When C₂H₅NO₂ (P2₁) (4 GPa) is calculated with r2SCAN+rVV10, the enthalpy difference with respect to the P31 structure is -0.700 meV/atom.